Computed values

Ba₃O₁₂Re₂SrTi₂ [I-42d] | r²SCAN | energy relative to competing phases 9 meV per atom
TiFeCo3Ge2 [R3m] | r²SCAN | calculated E_g 0.00 eV